As in place of one Ti atom 4.5 Å below the Ti(0001) surface by rev-vdW-DF2 (remark: magnetic, but relaxed without spin) → As height above the topmost atoms of the clean surface -4.51 angstrom, off-site displacement of As 0.02 angstrom, closest arsenic–titanium contact distance 2.79 angstrom, atoms-in-molecules (AIM) charge of arsenic -1.66 e, largest atomic displacement in the host lattice 0.23 angstrom
Nb(110) with one top-layer Nb atom replaced by As by rev-vdW-DF2 → As height above the topmost atoms of the clean surface -0.03 angstrom, off-site displacement of As 0.03 angstrom, closest arsenic–niobium contact distance 2.78 angstrom, atoms-in-molecules (AIM) charge of arsenic -1.04 e, largest atomic displacement in the host lattice 0.10 angstrom
substitutional As impurity at a lattice site 3.6 Å beneath the (100) surface of Cu by rev-vdW-DF2 → As height above the topmost atoms of the clean surface -3.53 angstrom, off-site displacement of As 0.03 angstrom, closest arsenic–copper contact distance 2.58 angstrom, atoms-in-molecules (AIM) charge of arsenic -0.24 e, largest atomic displacement in the host lattice 0.10 angstrom
substitutional As impurity at a lattice site 3.0 Å beneath the (101̄0) surface of Ru by rev-vdW-DF2 → As height above the topmost atoms of the clean surface -3.07 angstrom, off-site displacement of As 0.06 angstrom, closest arsenic–ruthenium contact distance 2.65 angstrom, atoms-in-molecules (AIM) charge of arsenic 0.00 e, largest atomic displacement in the host lattice 0.04 angstrom
As substituting for one Al atom at a depth of 2.1 Å in Al/Ni-terminated NiAl(110) by rev-vdW-DF2 → As height above the topmost atoms of the clean surface -2.11 angstrom, off-site displacement of As 0.02 angstrom, closest arsenic–nickel contact distance 2.37 angstrom, atoms-in-molecules (AIM) charge of arsenic -0.27 e, largest atomic displacement in the host lattice 0.11 angstrom
As occupying a single Ru vacancy in CsCl-type RuSi, 4.2 Å below the mixed Ru–Si termination of the (110) surface by rev-vdW-DF2 → As height above the topmost atoms of the clean surface -4.03 angstrom, off-site displacement of As 0.21 angstrom, closest arsenic–silicon contact distance 2.63 angstrom, closest arsenic–ruthenium contact distance 2.72 angstrom, atoms-in-molecules (AIM) charge of arsenic -0.23 e, largest atomic displacement in the host lattice 0.24 angstrom
one arsenic atom incorporated on the silicon sublattice of NiSi at 4.9 Å below the Ni/Si-terminated (111) face, axes chosen so that b < a < c by rev-vdW-DF2 → As height above the topmost atoms of the clean surface -4.91 angstrom, off-site displacement of As 0.03 angstrom, closest arsenic–nickel contact distance 2.32 angstrom, closest arsenic–silicon contact distance 2.74 angstrom, atoms-in-molecules (AIM) charge of arsenic -0.05 e, largest atomic displacement in the host lattice 0.07 angstrom
substitutional As on one Si site 1.5 Å below the Si-terminated CoSi₂(111) surface by rev-vdW-DF2 → As height above the topmost atoms of the clean surface -1.44 angstrom, off-site displacement of As 0.02 angstrom, closest arsenic–cobalt contact distance 2.33 angstrom, closest arsenic–silicon contact distance 2.71 angstrom, atoms-in-molecules (AIM) charge of arsenic -0.13 e, largest atomic displacement in the host lattice 0.10 angstrom